{"formula": "Si-doped rutile TiO2 (2 Si replacing Ti in 8 formula units)", "case": "SG Cm, 1 SQS cell, unstressed, ideal-rutile axes a ≤ b", "xc": "DFT (LDA)", "remark": "the same calculation in r2SCAN+rVV10 missed its lab check; the cell is polar, so this may be a frozen ferroelectric's response; its symmetry isn't settled; undoped rutile TiO2 comes out much too soft", "a-axis soft-mode frequency [cm⁻¹]": 16, "soft-mode frequency along the b axis [cm⁻¹]": 16, "soft-mode frequency along the c axis [cm⁻¹]": 181, "soft-mode dielectric strength normalised to the sum over all polar phonons (E ∥ a)": 0.82, "fractional soft-mode contribution to ε_ion along b": 0.82, "soft-mode share of the c-axis lattice permittivity": 0.11}
{"formula": "non-crystalline In–Ga–Zn oxide with [In]:[Ga]:[Zn] = 1:3:6", "case": "O atom (bonded to 1 In, 1 Ga and 1 Zn at 1.85 to 2.30 Å), pristine structure from quench run 4", "xc": "HSE06 on r2SCAN geometries", "remark": "such values missed their lab check; a learned potential made the glass", "C_Q (e²qQ/h) of ¹⁷O [MHz]": 4.33}
{"formula": "amorphous Al2O3 with 7.2 OH groups/nm²", "case": "O atom (bonded to O and Al of the surface; accepting an H bond from O) of adsorbed atomic O, 0.90 nm⁻² coverage", "xc": "r2SCAN on r2SCAN+rVV10 geometries", "remark": "one small patch, and a learned potential made the glass; the surface is metastable, as it has a lower form; at best metastable, as a reacted form is lower; a bond of the surface opens; less sure, as electrons probably drifted into a level that the hole pulls down", "final-state partial charge on O from Bader analysis, including the charge of the core hole [e]": -0.43, "Bader electrons gained by the adsorbate upon core-hole creation (overestimates the charge transfer)": 0.68}
{"formula": "Si0.5Ge0.5(100)-(2×1), with one F on each dimer atom", "case": "etch step (*Si)GeF3 + HF(g) → *SiH + GeF4(g) (HF breaking the last Ge-Si back bond; once the site has reacted with 2 F2), at a site where one Ge atom starts bonded to F at 1.70, F at 1.74, F at 1.75, Si at 2.38 Å, 1.22 nm² cell", "xc": "transition-state theory on r2SCAN+rVV10", "remark": "this method missed its lab check on barriers; one random arrangement of the alloy", "log10 of the rate of passing over the activation barrier in s⁻¹ per available site, gas reactant at 1 Torr, 25 °C": -23.6, "log10 of the rate of passing over the activation barrier in s⁻¹ per available site, gas reactant at 1 Torr, 250 °C": -12.3, "log10 of the rate of passing over the activation barrier in s⁻¹ per available site, gas reactant at 1 Torr, 600 °C": -6.2, "log10 of the rate constant (s⁻¹) from the adsorbed state at 25 °C": -19.6, "log10 of the rate constant (s⁻¹) from the adsorbed state at 250 °C": -5.8, "log10 of the rate constant (s⁻¹) from the adsorbed state at 600 °C": 1.5}
{"formula": "monoclinic HfZrO4 (HZO)", "sg": "Pc", "case": "nearest-neighbor F_O–V_Zr pair, alloy with ordered site occupancies, energetically preferred defect structure taken separately for each charge", "xc": "hybrid DFT (HSE06)", "remark": "not checked against measurements", "relaxation volume of the defect with charge -1, electron chemical potential at the VBM [Å3]": 4.8, "relaxation volume of the defect with charge -1, electron chemical potential at the CBM [Å3]": 3.1, "slope of defect formation energy vs. (001) biaxial tensile strain, charge state -1, Fermi level at VBM [meV/%]": 9, "dE^f/dε under [100] uniaxial tension, charge state -1, EF = EV [meV/%]": 72}
{"formula": "zinc-blende silicon carbide", "case": "W_C", "xc": "hybrid DFT (HSE06)", "shortest W–Si bond length, q = +2 [angstrom]": 2.27, "off-centre displacement of the W atom at charge +2 [angstrom]": 0.95, "shortest W–Si bond length, q = +1 [angstrom]": 2.25, "off-centre displacement of the W atom at charge +1 [angstrom]": 1.00, "shortest W–Si bond length, q = 0 [angstrom]": 2.23, "off-centre displacement of the W atom at charge 0 [angstrom]": 1.06}
{"formula": "α-AlF3(01-12) at its fivefold site", "case": "reaction Al* + F* + SiI4(g) → AlI* + SiFI3(g) at a top Al atom (originally bonded to 5 F), 1.92 nm² cell", "xc": "ωB97M-V//r2SCAN+rVV10", "remark": "not checked against measurements; a state may be metastable", "reaction energy of the ligand's uptake [eV]": 0.40}
{"formula": "interstitial O in a stack of a-SiO2 between W(110) electrodes, O-enriched by 1.8 per nm²", "case": "within the electrode, d = 3.6 Å from interface 1, 8.8×10¹³ cm^-2", "xc": "DFT (PBEsol)", "remark": "one site in one model", "Bader charge of the O atom [e]": -1.28}
{"formula": "SiCl2I2/CoSi(100) with mixed Co/Si termination", "xc": "optB88-vdW//rev-vdW-DF2", "remark": "the same calculation in rev-vdW-DF2 missed its lab check on binding energies; an adsorbed state has a lower form, perhaps behind a barrier", "harmonic Gibbs free energy of adsorption at 10 Pa and 200 °C [eV]": -0.13, "harmonic Gibbs free energy of adsorption at 10 Pa and 300 °C [eV]": 0.13, "harmonic Gibbs free energy of adsorption at 10 Pa and 400 °C [eV]": 0.40}
{"formula": "cubic NiAl (nickel monoaluminide)", "sg": "Pm-3m", "case": "uniaxial tension along [100] superimposed on a constant hydrostatic pressure of 8 GPa, other stress components relaxed, stress and strain relative to the hydrostatic state", "xc": "DFT (r2SCAN)", "remark": "past the first instability in r2SCAN", "strain enthalpy at 70% tensile strain [meV/atom]": 1172.5}
{"formula": "(010)-oriented 180° domain boundary in polar orthorhombic HfO2, space group Pca2_1", "case": "reversed tetragonal pattern, in-register polar layers, locally Pbca, under -1% biaxial strain across the polar axis", "xc": "DFT (r2SCAN)", "remark": "not checked against measurements", "change in polarization across the wall, with oxygen crossing the cation plane [μC cm⁻²]": 136.8}
{"formula": "hcp cesium", "case": "geometry optimized at the r²SCAN level", "xc": "hybrid DFT (HSE06)", "areal ballistic conductance for transport normal to the (0001) plane [×10¹⁵ S/m²]": 0.237, "areal ballistic conductance for transport normal to the (10-10) plane [×10¹⁵ S/m²]": 0.231, "areal ballistic conductance for transport normal to the (11-20) plane [×10¹⁵ S/m²]": 0.238, "areal ballistic conductance for transport normal to the (10-11) plane [×10¹⁵ S/m²]": 0.230}
{"formula": "InGaZnO4 (amorphous)", "case": "In atom (bonded to 6 O; 3.92 Å from the defect) at an O vacancy holding two H (charge +2; as one H on metal and a hydroxyl; the missing O was bonded to 1 In and 2 Ga; nearest metals Ga at 1.9 Å, Ga at 2.1 Å, In at 2.3 Å, Zn at 2.9 Å and Zn at 3.1 Å)", "xc": "DFT (r2SCAN)", "remark": "such values missed their lab check, which had only other elements; a learned potential made the glass; includes a lasting rearrangement of the glass; the sign means little, as η is near 1", "¹¹⁵In nuclear quadrupole coupling constant (C_Q) [MHz]": -120, "ηQ": 0.99}
{"formula": "Sc-doped InGaZnO4 (R3m, 25% of In sites substituted, 3.1×10²¹ cm⁻³)", "case": "ordered uncharged dopants in a crystal with separate gallium and zinc layers, r2SCAN-optimized lattice of the undoped material, spin-orbit effects ignored", "xc": "HSE06 on r2SCAN geometries", "remark": "not checked against measurements", "doping-induced valence band edge shift (aligned at the host cores) [eV]": 0.005, "band-unfolding weight of the VBM state [%]": 99, "scandium character of the valence band edge [%]": 0.1, "ΔE_CBM (doped minus undoped, host cores aligned) [eV]": 0.285, "CBM spectral weight [%]": 95, "Sc share of the CB edge [%]": 1.8}
{"formula": "gas-phase dissociative electron attachment e⁻ + WCl5(NEtMe) → WCl5 + NEtMe⁻", "xc": "PBE0-D3(BJ)//ωB97X-D3(BJ)", "remark": "not checked against measurements", "thermochemical threshold Eth(0 K) [eV]": 1.60}
{"formula": "exchange reaction TaCl5(g) + SiH(CH3)3(g) → TaHCl4(g) + SiCl(CH3)3(g)", "xc": "ωB97X-D3(BJ)", "length of the first reactant's tantalum–chlorine bond undergoing reaction [angstrom]": 2.27, "Ta-Cl Mayer BO (reacting bond, reactant 1)": 1.22, "first reactant's Hirshfeld charge on tantalum [e]": 0.61, "d(Si–H) of the reacting bond in the second reactant [angstrom]": 1.49, "Mayer bond order of the reacting Si-H bond in the second reactant": 0.94, "Hirshfeld charge of the silicon atom in the second reactant [e]": 0.36}